At the optB86b-vdW on r²SCAN geometries level, the Cu_{Ru} defect in cubic AlRu [Pm-3m, no. 221] (remark: not checked against measurements) shows a defect formation energy of dissolved Cu, chemical potentials fixed by bulk Cu and bulk Ru of 0.23 eV.
According to rev-vdW-DF2, Si2H6 adsorbed on Cl-precovered Rh(111) with 4.0 Cl atoms per nm² (1.01 nm² surface supercell) (remark: it may split as it lands) has a shortest H–Rh bond length between adsorbate and surface of 1.80 angstrom, a longest silicon-hydrogen bond length in the adsorbate of 1.55 angstrom and an intra-adsorbate Si–Si bond length of 2.36 angstrom.
At the binary-encounter-Bethe (BEB) theory on Hartree-Fock orbitals with an ωB97M-V threshold level, gaseous NiCl (name: nickel monochloride) (remark: not checked against measurements; its ionization threshold is unsure; Hartree-Fock's electronic state may differ from DFT's; an electronic state is unsure) shows an electron-impact ionisation rate coefficient for Maxwellian electrons at kT = 2 eV of 3.7e-16 m³/s, an electron-impact ionisation rate coefficient for Maxwellian electrons at kT = 3 eV of 2.5e-15 m³/s, an electron-impact ionisation rate coefficient for Maxwellian electrons at kT = 5 eV of 1.3e-14 m³/s and an electron-impact ionisation rate coefficient for Maxwellian electrons at kT = 10 eV of 5.9e-14 m³/s.
According to r²SCAN-D4//ωB97X-D3(BJ), Cl⁻ production by DEA to gas-phase TaCl5(PH3) with TaCl4(PH3) as the neutral fragment (remark: not checked against measurements) has a thermochemical reaction threshold ΔE(0 K) of 0.22 eV.
At the r²SCAN on HSE06 geometries level, H_{i}-F_{O} in sapphire (Al2O3) (charge -1, spin 1/2, about C1 symmetry, nucleus: Al with 6 O at 1.79 to 2.00 Å, 3.22 Å from the atom with the most spin) (remark: this charge is never the stable one; the isotropic part lacks core polarization) shows a ²⁷Al isotropic hyperfine coupling constant of 50.6 MHz and a ²⁷Al anisotropic hyperfine constant b (A∥ = a + 2b) of 2.07 MHz.
According to DD-RSH-CAM, the Au_{W} defect in 2H-Se2W has a minimum Au–Se interatomic distance in charge state +1 of 2.46 angstrom, an off-center distance of the Au dopant, charge state +1 of 0.54 angstrom, a minimum Au–Se interatomic distance in charge state 0 of 2.47 angstrom, an off-center distance of the Au dopant, charge state 0 of 0.58 angstrom, a minimum Au–Se interatomic distance in charge state -1 of 2.46 angstrom and an off-center distance of the Au dopant, charge state -1 of 0.60 angstrom.
At the RPBE at r²SCAN's lattice level, the N_{i} defect in monoclinic GaInO4Zn [P2/m, no. 10] (Ga and Zn ordered in rows, charge +2, C1 symmetry, local vibrational mode: the highest of 3 found about its light atoms) (remark: its lab check passed, but had no case like this; further local modes may be missing) shows a harmonic wavenumber of 1142 1/cm.
According to HSE06 on r²SCAN+rVV10 geometries, HfO2 in the polar orthorhombic Pca2_1 phase ((101) film, -2% biaxial strain, homogeneous switching via Pbcm with O crossing the cation planes) (remark: not checked against measurements) has a polarization reversal barrier of 173.3 meV per formula unit.
At the LAK on r²SCAN geometries level, R3m-phase InGaZnO4 doped on the Ga site at Nb/(Nb + Ga) = 11.1 at.% (1.4×10²¹ Nb atoms/cm³) (Ga and Zn on separate crystal planes, periodically arranged neutral dopants, cell fixed to the undoped r2SCAN one, site point group m, spin-orbit interaction omitted) (remark: the same calculation in HSE06 missed its lab check; another form is close in energy, and other methods may prefer it) shows an E_F − E_V of 3.342 eV, an increase in the optical gap ΔE_g,opt of 1.368 eV, an electron optical mass of 0.497 mₑ and a bare plasma frequency ω_p of 1.95 eV.
According to r²SCAN+rVV10, wurtzite Al0.75Sc0.25N with substitutional Mg on 6.25% of cations, charge-compensated by N vacancies on 2.08% of the N sublattice (0 GPa, Al33Sc12Mg3N47 quasirandom supercell, single configuration) has a static dielectric constant perpendicular to c at fixed strain of 9.19 and an ε_33^S (static) of 12.82.
According to ωB97M-V//ωB97X-D3(BJ), the dissociation of TaOI2⁻ into TaOI and I⁻ in the gas phase (remark: not checked against measurements; a ground state's spin is unsure) has a fragmentation energy at 0 K of 2.85 eV.
At the rev-vdW-DF2//r²SCAN+rVV10 level, HfCl4 adsorbed on a full inhibitor layer of benzenethiol (bound by PhSH → C6H5S* + ½ H2; 5.4 per nm²) on bare Cu(111) slab (1.48 nm² surface unit cell) (remark: not checked against measurements) shows a molecular adsorption energy (negative if bound) of -0.33 eV.